First-principles data

formula, space group, lab value, functional, calculated E_gap [eV]
Ga4Hf5O16, #12, -, HSE06, 5.26
Bi3K8O24Ta5, #160, -, HSE06, 2.28
Sr20La7O26, Fm-3m, -, r2SCAN, 0.00
Cu2Se4SiTl2, #72, -, HSE06, 1.42
LiCuSc2O2Se2, P-4m2, -, HSEsol, 2.38
MgTe2Zr, #194, -, HSE06, 0.00
Li6O16Zn13, #218, -, DD-r2SCANH with spin-orbit coupling, 4.26
CdF2H4Sr2, #139, -, HSE06, 3.07
AsCaO5V, #4, -, HSE06, 2.23
Sc3Au3Sb4, I-43d, -, HSE06, 0.82
Ga2O5Sr2, #61, -, r2SCANh, 4.66
AsGaLi, #164, -, HSE06, 0.52
Zn(OH)2·H2O, #1, -, HSE06, 5.31
I2NbSe2, #12, -, HSE06, 1.82
As2SeTe2, #14, "As2SeTe2 (amorphous): optical gap = 0.83 eV (298 K, photon energy where absorption coefficient is about 8 cm-1, optical transmission)", HSE06, 0.87
KO8V4, #87, -, r2SCAN, 0.00